Simulation summary

MoTa4Zr [#38] by MACE-MPA-0 (machine-learned potential) → GH 34.99 GPa, Hill Young's modulus EH 98.32 GPa, ν_VRH 0.405, aggregate compressional wave velocity VP 3.994 km s⁻¹, isotropic aggregate VS 1.596 km s⁻¹, elastic Debye temperature θD 204.1 K